Simulation summary

formula	symmetry	system	method	remark	result	experiment
Cu₂O (red copper oxide)	Cmcm, No. 63	-	DFT-r2SCAN	-	computed bandgap 0.72 eV	Cu2O (phase not stated): band gap 2.0 eV (direct, approximate value)
Zr2InAlC	P4/mmm	-	DFT-PBEsol	-	heat of formation -0.40 eV atom⁻¹	-
Ba₄H₄At₃Br	I4mm, No. 107	-	optB86b-vdW	-	average volume per atom 28.7 Å^3/atom	-
FeIr₃	P6₃/mmc, No. 194	-	DFT-PBEsol	not the ground state	magnetic moment per atom 0.63 μ_B/atom	-
Zr₂N₂Te	P6₃/mmc, No. 194	-	PET-MAD-S 1.6 (machine-learned potential)	without LO-TO splitting	ω_max(Γ) 602 1/cm	-
GaAl3As4	P-3m1	-	MS-B86bl	-	computed bandgap 0.00 eV	Ga0.25Al0.75As (alloy, F-43m): band gap 2.0 eV (300 K, indirect, Schottky barrier photoresponse)
K₄SnPbSe₂Te₂	Pm, No. 6	-	DFT-r2SCAN	-	heat of formation -0.99 eV atom⁻¹	-
AlB₂P₂As	Imm2, No. 44	-	MACE-MPA-0 (machine-learned potential)	without LO-TO splitting	ω_max(Γ) 484 1/cm	-
AgInSTe	I2₁2₁2₁, No. 24	-	DFT-PBEsol	-	heat of formation -0.30 eV atom⁻¹	-
SrZnS₂O₈	P-3m1, No. 164	-	LMBJ	-	computed smallest valence-to-conduction band gap at the same k-point 8.418 eV	-
Sr2RuGa	R3m	-	DFT-PBEsol	without LO-TO splitting	ω_max(Γ) 243 1/cm	-
SeOF₂ (seleninyl difluoride)	Pca2₁, No. 29	-	r²SCAN0	-	computed smallest valence-to-conduction band gap at the same k-point 6.599 eV	-
Li₄Ba₂Ca₂Sb₃As	Cm, No. 8	-	DFT-r2SCAN	-	heat of formation -1.14 eV atom⁻¹	-
SrMg2Bi2	I4/mmm	+2% biaxial strain in the (001) plane	DFT-PBEsol	without LO-TO splitting	ω_max(Γ) 231 1/cm	-
Zr₂TiS₂Se₄	C2/m, No. 12	-	optPBE-vdW	-	heat of formation -1.42 eV atom⁻¹	-
Ti₄Zn	I4/mmm, No. 139	+1.2% biaxial strain in the (100) plane	HSEsol	-	average volume per atom 16.5 Å^3/atom	-
Na₂MnO₂	P-3m1, No. 164	-	PBEsol+SOC	-	magnetic moment per atom 0.83 μ_B/atom	-
CoNiCuAl₃	P3m1, No. 156	+0.8% biaxial strain in the (11-20) plane	DFT (LDA)	-	near-Fermi-level density of states (DOS, window half-width ≈ 0.2 eV) 0.411 states/eV per atom	-
Hf₂TiSe₃Te₃	P3m1, No. 156	+4.5% uniaxial strain along [11-20], other dimensions held	HSE06+D3(BJ)	-	near-Fermi-level density of states (DOS, window half-width ≈ 0.2 eV) 0.149 states/eV per atom; strain energy 15.19 meV/atom; uniaxial stress (tension positive) 4.313 GPa	-
In₄B₂As₃Sb₃	P3m1, No. 156	-	PET-MAD-S 1.6 (machine-learned potential)	-	lowest zone-center optical phonon frequency (negative if imaginary) 22.15 1/cm	-
MgCdSi₂As₄	I-4, No. 82	-	DFT-PBEsol	-	lowest zone-center optical phonon frequency (negative if imaginary) 55.38 1/cm	-
Rb₃CdH₅	I4/mcm, No. 140	+2.4% biaxial strain in the (001) plane, other dimensions held	DFT-r2SCAN	-	average nearest-neighbor distance 2.340 Å; smallest first-neighbour distance of rubidium 2.936 Å; longest Rb–X distance (X = first-shell neighbor) 3.396 Å	-
MnFeCo2Ni6	Pm	-	r²SCAN+rVV10	-	near-Fermi-level density of states (DOS, window half-width ≈ 0.4 eV) 0.960 states/eV per atom; spin polarization P close to the Fermi level -65.97 %; largest atomic spin magnetic moment 3.366 μ_B; energy of mixing ΔE_mix (reference states: FeCoNi₃ and MnCoNi₃, both in space group R3m) 2.292 meV/atom	-
Sr₂ZnTe₂F₂	P-4m2, No. 115	-	TM	-	heat of formation -2.35 eV atom⁻¹	-